Simulation summary

Crystal; Space group; Case; Method; Remark; Result
RhCu4Zn5; P4/mmm; (101) surface, 8.7 Å film; HSE06 hybrid DFT; doubtful: it includes the strain energy of another functional's geometry; surface energy 1.57 J/m2
ilmenite-type zinc metastannate; -; sodium-on-zinc substitution (Na_{Zn}), 1-in-8 replacement; r2SCAN+D3(BJ)-ATM; -; substitution energy E_sub 1.66 eV
Ti4IrCu; -; film, in (110) orientation,, thickness ≈ 8 Å, Au substituted for the outermost Cu; vdW-DF; doubtful; E_vac − EF 3.73 eV
TiNb2Ga2; P4/mbm; (100) surface, 13.6 Å film; r2SCAN meta-GGA; -; "mean nearest-neighbor separation 2.590 Å; extent of the slab's atomic coordinates along the surface normal 12.41 Å; shortest interatomic distance d_min 2.491 Å"
(100)-oriented PtNi3Al4 surface; I4/mmm; thickness t = 10.3 Å; r2SCAN meta-GGA; -; calculated bandgap energy 0.00 eV
La2CoPdC; P4/mmm; cadmium-on-palladium substitution (Cd_{Pd}), 1-in-6 replacement; r2SCAN+rVV10; -; substitution energy E_sub 0.81 eV
A15 V3Ir; -; lithium-on-iridium substitution (Li_{Ir}), 1-in-8 replacement; DFT (PBEsol); -; substitution energy E_sub 3.78 eV
WMn2; P63/mmc; cobalt-on-manganese substitution (Co_{Mn}) (site 1 of 2), 12.5% Co substitution; vdW-DF3-opt2; -; DOS near EF (about ±0.4 eV) 1.107 states/eV per atom
NbFe8Al3; P3m1; neutral niobium antisite on the aluminum site (Nb_{Al}) (next to 3 Al, 12 Fe and 1 Nb), 36-atom supercell, referenced to the pure elements; DFT (PBEsol); -; energy of formation -0.22 eV
MgVO3; Cmcm; Mo substituting for Mg, 25% Mo; rMS-RPBEl; -; "total spin magnetic moment of the cell 6 μ_B; maximum local spin moment 2.109 μ_B"
LaAgMoWO8; I-4; -; r2SCAN+rVV10; doubtful: it includes the strain energy of another functional's geometry; formation energy from the elements -2.46 eV atom⁻¹
Ag2TeI6; P-31m; two-dimensional (2D) nanosheet, 2 monolayers; rVV10; -; EA 4.77 eV
MnRhCl6; C2; -; r2SCAN meta-GGA; -; magnetic moment per atom 0.50 Bohr magnetons per atom
Rb2TiF5; Immm; (010) surface, 12.6 Å film; HSE06 hybrid DFT; doubtful; EA 2.46 eV
TiHf2NbC4; R3m; (11-20) surface, 8.0 Å film; r2SCAN+SOC; doubtful: it includes the strain energy of another functional's geometry; surface energy 3.62 J/m2
BiSbSeTe2; R-3m; sheet, 1 layer; MS0; -; directional harmonic mean hole mass ⟨1/mh*⟩⁻¹ 0.276 m0